According to TASK, Ge2Si3 [Imma] has a calculated band gap of 0.8 eV.